DFT results

Zr6RuSi2 (space group P-62m) by SevenNet-l3i5 (machine-learned potential) -> lowest optical phonon at the zone centre (negative if imaginary) 98.52 cm⁻¹
palladium(II) sulfide (PdS) (space group P63/mmc) by DFT-LDA -> lowest optical phonon at the zone centre (negative if imaginary) 97.33 cm⁻¹
Ga2AlAs3 (space group C222) by GAM -> lowest optical phonon at the zone centre (negative if imaginary) 78.86 cm⁻¹
Ir8Cu (space group I4/mmm) by GFN1-xTB (tight binding) -> lowest optical phonon at the zone centre (negative if imaginary) -29.63 cm⁻¹
MgAuSb (space group F-43m), (001) plane strained biaxially by +1% by PET-OMAD-S (machine-learned potential) -> lowest optical phonon at the zone centre (negative if imaginary) 118.2 cm⁻¹
TaSSe, 2D form, uniaxial Δa/a0 = +1%, with a the shortest lattice vector by PET-OMat-S (machine-learned potential) -> lowest optical phonon at the zone centre (negative if imaginary) 156.2 cm⁻¹
Ta3HfO8 (space group I4/mmm) by SevenNet-l3i5 (machine-learned potential) -> lowest optical phonon at the zone centre (negative if imaginary) -196.2 cm⁻¹
BaCu2BiSb (space group Pmmn) by PET-OMat-S (machine-learned potential) -> lowest optical phonon at the zone centre (negative if imaginary) 19.40 cm⁻¹